Simulation summary

CdCa3C4O12 (space group P-1) | MACE-MPA-0 (machine-learned potential) | shear modulus (Hill average) 29.87 GPa | Young's modulus (Hill average) 79.12 GPa | highest zone-centre vibration of the computed cell 1487 cm⁻¹ | Poisson's ratio (Hill average) 0.324 | longitudinal speed of sound in a polycrystal 6.111 km/s | transverse speed of sound in a polycrystal 3.116 km/s
SnGeSe2 (space group Pmc21), sheet, 2 layers | HSE06@PBE | calculated band gap 1.25 eV
VNbO5 (space group Cm), (010) facet, d_slab = 5.5 Å | PBE0+D3(BJ)-ATM | calculated smallest direct gap 4.230 eV
GeSi3C3Sn (space group P3m1), (11-20) facet, d_slab = 6.7 Å | DFT-LDA | electron affinity 4.42 eV
orthorhombic InAgS2, (010) facet, d_slab = 8.2 Å | r²SCAN | ionization potential 6.10 eV
MoSeTe (space group P63mc) | PET-OMat-S+D3(BJ) (machine-learned potential) (remark: without LO-TO splitting) | top optical phonon 325 cm⁻¹
MoB2, (11-20) film, about 11 Å thick | GGA-PBEsol | density of states within about 0.2 eV of the Fermi level 0.503 states/eV per atom
ordered InTe0.5Se0.5 (space group P6_3mc) | rev-vdW-DF2 (remark: doubtful: the gap is so narrow that the bands may be crossed or inverted) | calculated smallest direct gap 0.061 eV
Al3BN4 (space group P-43m) | GGA-PBE | volume 9.4 Å³ per atom
Sb2SSeTe (space group R3m), sheet, 1 layer | PBE+D3(BJ) (remark: doubtful) | electron affinity 4.44 eV
ScGeBiTe4 (space group R3m), sheet, 1 layer | HSE (remark: doubtful) | electron affinity 4.81 eV
CsAlH4 (space group Pnma), Ge substituting for Al, 1 in 4 | PET-OMat-S+D3(BJ) (machine-learned potential) | substitution energy 1.49 eV